Calculated properties

PBEsol run on rhombohedral SrMgS2O8 (R-3, #148), F dopant on an O site (3-fold site), 1 of 24 replaced (remark: doubtful: the cell isn't fully relaxed) finished: substitution energy = 1.25 eV
PBEsol run on tetragonal BaMg2AgSi (barium magnesium silver silicide) (I4mm, #107) finished: density of states within about 0.4 eV of the Fermi level = 0.453 states/eV per atom
r2SCAN run on Nb2CoNi3 (P63/mmc), (10-10) surface, 4.1 Å film finished: density of states within about 0.2 eV of the Fermi level = 0.799 states/eV per atom, spin polarisation near the Fermi level = -33.64 %, largest spin moment on one atom = 1.669 μB
MACE-MPA-0 (machine-learned potential) run on Ag5Al (Cmmm), neutral Ag vacancy (site 1 of 3), 36-atom cell, Ag-rich finished: defect formation energy = 0.61 eV
TPSSh run on GaAlBAs2P (C2) finished: theoretical band gap = 1.16 eV
AM05 run on tetragonal Mg2LaInSi (magnesium lanthanum indium silicide) (I4mm, #107), (100) facet, thickness t = 8.8 Å finished: density of states within about 0.2 eV of the Fermi level = 0.744 states/eV per atom
r2SCAN+D3(BJ) run on trigonal Sn3S4Se2 (P3m1, #156), Sb dopant on a Se site (site 1 of 2), 1 of 14 replaced finished: substitution energy = 2.17 eV
HSE06 run on Rb2MnHgCl6 (R-3), (10-10) surface, 8.4 Å film (remark: not the ground state) finished: surface energy = 0.05 J/m2